At the r²SCAN level, ThMgZn (#189) shows a width of the hyperbolic region of 0.00 eV and an average interband ε₂ between 800 and 2500 nm of 62.
According to r²SCAN, SrAu₂Zn (#166) has a width of the hyperbolic region of 0.00 eV and an average interband ε₂ between 800 and 2500 nm of 25.